Formula	Space group	Functional	Calculated smallest valence-to-conduction band separation at the same k-point [eV]	Quasiparticle weight at the valence band maximum	QP weight at the CBM	Calculated smallest direct gap including spin–orbit coupling (SOC) [eV]
half-Heusler NbRuSb	F-43m	GW (G0W0 from r²SCAN)	1.76	0.75	0.75	1.67